Computed values

the reaction AlHCl* → AlCl* + H* on Al/Ru-terminated RuAl(110) by RPBE//rev-vdW-DF2 (remark: this method puts whole depositions too far uphill) -> energy of reaction with all species adsorbed separately 0.09 eV
bare MgO(100) surface, ordered monolayer of the carboxylic acid C13H26O2 (R-COOH → RCOO* + H*, R = dodecyl, H* on a surface anion), 3.79 molecules/nm², 1 per cell by rev-vdW-DF2 (remark: this kind of calculation missed its lab check; such tilts were far too large) -> chain tilt angle from the surface normal 48 °
β-trisilicon tetranitride, (Mg_Si + P_Si) complex, charge +1, spin 1, about C1 symmetry, nucleus: N with 2 Si at 1.72 to 1.74 Å and 1 Mg at 1.98 Å, 3.17 Å from the atom with the most spin by HSE -> p-orbital spin population in the atom's PAW sphere 0.460 electrons
hafnium zirconate in Cmmm, orthorhombic, Co_Hf by DD-RSH-CAM -> shortest Co–O bond length, q = -1 2.02 angstrom, distance of the Co atom from the lattice site, charge -1 0.00 angstrom, shortest Co–O bond length, q = -2 2.14 angstrom, distance of the Co atom from the lattice site, charge -2 0.00 angstrom
tetragonal P42/nmc Hf0.75Zr0.25O2 with Si substituting 3.12% of the cations, cell and ions relaxed to zero stress, single Hf23Zr8SiO64 SQS cell by GGA-PBEsol (remark: the same calculation in r2SCAN+rVV10 missed its lab check; functionals disagree widely) -> direction-averaged clamped-strain static permittivity 64.4, lowest principal low-frequency permittivity at constant strain, electronic plus ionic 20.2, intermediate principal low-frequency dielectric constant at constant strain, ionic plus electronic 85.6, largest principal static ε_r at constant strain 87.3
the third transition state in the aqueous cleavage of the Si-N bond of SiF3-NHSiH3 (a cluster model of silicon nitride) by HF, 1 further explicit water, etchant at 1 mol/L, associative path; at this point: Si-O forms by ωB97M-V/SMD//B3LYP-D4 -> Wiberg bond index of the Si–N bond to the leaving group 0.47, net atomic charge of the silicon centre from intrinsic atomic orbitals 2.06 e, intrinsic atomic orbital (IAO) charge of the departing nitrogen -0.95 e, Wiberg bond index (WBI) for the incipient Si–O bond 0.04
surface reaction Si3H8* → SiH3SiHSiH3* + H* over IrSi(011), Si-terminated, axes b < a < c, with a preadsorbed Cl density of 8.9 per nm², 1.57 nm² surface supercell by rev-vdW-DF2 -> TS Si···H distance (bond cleavage) 1.65 angstrom, imaginary frequency of the transition state (magnitude, rigid slab) 64 cm⁻¹, transition-state net Bader charge of the adsorbate 0.16 e, zero-point vibrational energy correction to the forward reaction barrier 0.00 eV
reaction Co(iPr-amd)2* → Co(iPr-amd)* + iPr-amd* on Co/Si-terminated CoSi(100) precovered with 1.9 N(CH3)2 per nm², 1.56 nm² cell, iPr-amd: N,N'-diisopropylacetamidinate by RPBE//rev-vdW-DF2 (remark: close to its periodic image, so may depend on the cell's size; the barrier may be far too high, as the path may not begin at the reactant's lowest pose; the surface itself rearranges; the layer rearranges into a higher form than its reference, and a lower one may exist; only an estimate, as no saddle converged; may be bound too weakly, as this method favours another spin; the reactant is unbound in this method, so this means little) -> energy barrier for the surface reaction from the adsorbed initial state 2.51 eV